Within r2SCAN, an As dangling bond backed by one each of As, Ga and In, with Se in the As position, near the interface of Al2O3 on As-terminated In0.5Ga0.5As(001) (0.9 Å into the In0.5Ga0.5As from interface 1, the upper As-terminated (001) face of In0.5Ga0.5As against Al2O3) (remark: one site in one model; one charge is only metastable; the same calculation in HSE06 missed its lab check) is found to have an Et − Ev (0/-1), In0.5Ga0.5As of 0.55 eV.